Computed values

## SrMg6Zn4 (P-6m2)
LDA results
remark: doubtful: it includes the strain energy of another functional's geometry
energy of formation: -0.1 eV per atom

## ordered AlP0.2As0.8 (R-3m), [0001] axis strained uniaxially by +1.2%
PBEsol results
volume: 18 Å³ per atom

## TaVB4 (Pmma)
SG4 results
energy of formation: -0.8 eV per atom

## HfTaSeTe3 (Pm)
rVV10 results
bulk modulus: 33 GPa

## VNiCoGa (F-43m)
RPA@PBEsol results
remark: doubtful: it includes the strain energy of another functional's geometry
energy of formation: -0.3 eV per atom

## HfCoGa5 (P4/mmm)
LDA results
volume: 15 Å³ per atom

## Sr2ScAgO6 (Fm-3m)
QSGW results
calculated band gap: 2.6 eV

## BaTaCoO6 (P312), up-up-down spin configuration
N12 results
net moment: 0.1 μB per atom